DFT results

| compound | symmetry | system | functional | remark | E_f [eV/atom] | observed |
|---|---|---|---|---|---|---|
| orthorhombic W7Ag | Cmmm, orthorhombic | - | GGA-PBEsol | - | 0.2 | - |
| Zr4PtCu | I422 | - | HSE | doubtful: it includes the strain energy of another functional's geometry | -0.5 | - |
| monoclinic InGa2S2Se | Cm, monoclinic | - | r2SCAN+D3(BJ) | - | -0.7 | - |
| BaYIn2 | P4/mmm | - | GGA-PBEsol | - | -0.5 | - |
| monoclinic WHfTeS3 | Cm, monoclinic | - | HSE | doubtful: it includes the strain energy of another functional's geometry | -0.8 | - |
| tetragonal Cr2Co5NiS8 | I-4m2, tetragonal | - | r²SCAN | - | -0.5 | - |
| hexagonal Y6Ni3PtAg6 | P-6, hexagonal | - | r²SCAN | - | -0.5 | - |
| monoclinic Cr4AgZnTe5Se3 | Cm, monoclinic | - | GGA-PBEsol | - | -0.3 | - |
| trigonal PdCo2NiGe2 | P3m1, trigonal | - | optB86b-vdW | doubtful: it includes the strain energy of another functional's geometry | -0.2 | - |
| orthorhombic SrCaAuAl | Amm2, orthorhombic | - | HSE | doubtful: it includes the strain energy of another functional's geometry | -0.4 | - |
| orthorhombic Ta3Mn3Co3Al2Ga | Imm2, orthorhombic | - | RPA@r2SCAN | - | -0.3 | - |
| orthorhombic Y6PtZn5 | Cmmm, orthorhombic | - | PET-MAD-S 1.6 (machine-learned potential) | - | -0.6 | - |
| Sc2TiB6 | P6/mmm | - | r2SCAN+D3(BJ)-ATM | - | -1.0 | - |
| tetragonal Ba2IrPtGe | P4/nmm, tetragonal | - | r²SCAN | - | -0.7 | - |
| orthorhombic LaNi2GeN | Cmcm, orthorhombic | - | HSE | doubtful: it includes the strain energy of another functional's geometry | -0.7 | - |
| Al4BN4P | Cm | - | RPA@r2SCAN | - | -1.0 | - |
| BaMg2S3 | Immm | - | HSE | - | -1.8 | - |
| K5HBr4 | I4/mmm | - | PET-OMat-S+D3(BJ) (machine-learned potential) | - | -1.6 | - |
| tetragonal AlB2N2P | I-4m2, tetragonal | - | GGA-PBEsol | - | -0.7 | - |
| orthorhombic CuSbTe | Pnma, orthorhombic | - | r²SCAN | - | -0.1 | - |
| orthorhombic Sc5Bi3O4S8 | Imm2, orthorhombic | - | r2SCAN+D3(BJ) | - | -1.9 | - |
| monoclinic CoPdNi3 | Cm, monoclinic | - | PET-OMat-S (machine-learned potential) | - | 0.0 | - |
| orthorhombic TaWAs2 | Amm2, orthorhombic | - | vdW-DF-C09 | doubtful: it includes the strain energy of another functional's geometry | -0.1 | - |
| La2Co3CuAs4 | P-4m2 | - | HSE | - | -0.8 | - |
| hexagonal Zr3Ru3Ge2Si | P-62m, hexagonal | - | MACE-MPA-0 (machine-learned potential) | - | -0.9 | - |
| AgHS | Aem2 | sheet, 1 layer | PET-OMAD-S+D3(BJ) (machine-learned potential) | - | 0.0 | - |
| eta-AuSn4 | Ccce, orthorhombic | - | optB88-vdW | doubtful: it includes the strain energy of another functional's geometry | 0.0 | AuSn4 (η, PtSn4 type, Aea2): formation enthalpy -39.5 kJ/mol |
| orthorhombic Sc6Ag5Sn | Immm, orthorhombic | - | r2SCAN+D3(BJ) | - | -0.4 | - |
| monoclinic Hf2PtSe4Te2 | Cm, monoclinic | - | vdW-DF3-opt2 | - | -0.8 | - |
| In2SiS3 | P-1 | - | LDA | doubtful: it includes the strain energy of another functional's geometry | -0.5 | - |
| orthorhombic Au3In | Pmmn, orthorhombic | - | HSE | doubtful: it includes the strain energy of another functional's geometry | -0.2 | - |
| hexagonal Ti2Ta | P6/mmm, hexagonal | - | r2SCAN+SOC | doubtful: it includes the strain energy of another functional's geometry | 0.1 | - |